Calculated properties

At the PBEsol level, the (100) surface of BaNb2O6 [Pbam] (9.1 Å film) shows a surface energy σ of 0.70 J/m2. According to EAM (force field), a (100) slab of tetragonal Fe1 Mo1 Ni1 Pt1 [I-4m2, #119] (7.2 Å film) has a surface energy σ of 2.23 J/m2.